Simulation summary

[RPBE//r2SCAN+rVV10] α-cristobalite SiO2(101) with 4.9 single silanols per nm², reaction Y-O-H* + TiCl4 → Y-O-TiCl3* + HCl (next cycle's ligand exchange; following O-H* + YCp3 → O-Y(C5H5)2* + CpH and then O-Y(C5H5)2* + H2O → O-Y(C5H5)(OH)* + CpH and then O-Y(C5H5)(OH)* + H2O → O-Y(OH)2* + CpH; the grafted Y is bonded to three O and one OH of the surface), 1.63 nm² cell (remark: not checked against measurements; a surface group had already gained or lost an atom, unlike in the equation; the starting fragment isn't quite the equation's): adsorption energy before reaction (negative if bound) = -0.80 eV, reaction energy (from the separated reactants to the separated products) = -0.32 eV, reaction energy (from the separated reactants to the separated products, at the best site found) = -0.70 eV, reaction energy (from the separated reactants to the adsorbed products, before desorption) = -0.53 eV, desorption energy of the gaseous product = 0.21 eV